* InNHCl (010) surface [Pmn2$_{1}$]: HSE06, as a correction to r²SCAN+rVV10 HSE06-calculated ionization energy (IE) 7.48 eV, HSE06 electron affinity of the most stable surface 4.35 eV
* Cu$_{24}$As$_{7}$PoS$_{31}$Br [Cm]: r²SCANh crystallographic density D$_{x}$ 4.67 g/cm³
* PbNd6Ge2S14 [P3], point defect H_i: the study of a defect (r²SCAN, against HSE06's band edges) E$_{form}$ (mid-gap Fermi level, growth conditions favoring the defect) 1.46 eV
* Pd$_{15}$As$_{2}$ [P$\bar{1}$], ISPIN = 1: DFT-r2SCAN V/N 15 Å3/atom